[r2SCAN+rVV10] K2CdBrCl3 [Immm]: hole mass (along b) = 0.43 m_e, hole mass (along a) = 0.95 m_e
[r2SCAN+rVV10] BaCuLaSe3 [Cmcm, No. 63]: hole mass (along a) = 0.78 m_e, hole mass (along b) = 1.4 m_e, hole mass (along c) = 1.8 m_e
[r2SCAN meta-GGA] Mg2O8Se3 [C2/c, No. 15]: hole mass (at 4° from [10−1]) = 3.0 m_e, hole mass (along b) = 7.7 m_e, hole mass (along [101]) = 14 m_e
[r2SCAN meta-GGA] Na3As-type Li3P: hole mass (in the ab plane) = 0.83 m_e, hole mass (along c) = 2.4 m_e
[r2SCAN+U] CsF6GaNi [Imma, No. 74]: hole mass (along a) = 1.8 m_e
[r2SCAN meta-GGA] CN2NdO2Pr [P3m1, No. 156]: hole mass (in the ab plane) = 3.6 m_e, hole mass (along c) = 2.4 m_e
[r2SCAN meta-GGA] O14P5Tm [C2/c, No. 15]: hole mass (along c) = 3.6 m_e, hole mass (along a) = 11 m_e, hole mass (along b) = 14 m_e
[r2SCAN+rVV10] Cs2ZrI5Br [I4mm]: hole mass (in the ab plane) = 1.1 m_e, hole mass (along c) = 1.2 m_e
[r2SCAN+rVV10] C24H18Cl2N4O2 [P-1, No. 2]: hole mass (at 12° from the normal to the ac plane) = 0.66 m_e, hole mass (at 10° from a) = 2.9 m_e, hole mass (at 2° from the normal to the ab plane) = 29 m_e
[r2SCAN meta-GGA] F6O4STe2 [P2_12_12_1, No. 19]: hole mass (along b) = 1.9 m_e, hole mass (along a) = 4.3 m_e, hole mass (along c) = 5.9 m_e
[r2SCAN+U] FeIrLi4O6 [C2, No. 5]: hole mass (along b) = 3.0 m_e, hole mass (at 2° from a) = 4.6 m_e
[r2SCAN+rVV10] AgGaTeS [I212121]: hole mass (along a) = 0.48 m_e, hole mass (along c) = 0.58 m_e, hole mass (along b) = 2.9 m_e